First-principles data

- alpha-quartz SiO2, As dopant on a Si site paired with a F dopant on an O site, charge +1, spin 1/2, about C1 symmetry, nucleus: O with 1 Si at 1.66 Å and 1 As at 1.72 Å, 1.72 Å from the atom with the most spin: PBEsol on HSE06 geometries (remark: this charge is never the stable one) ¹⁷O isotropic hyperfine coupling constant -21.6 MHz, ¹⁷O anisotropic HFCC A_aniso (A∥ = A_iso + 2A_aniso) -24.3 MHz, CQ(¹⁷O) -7.05 MHz, ∫(ρ↑ − ρ↓) dV over the atom's Voronoi cell 0.137 electrons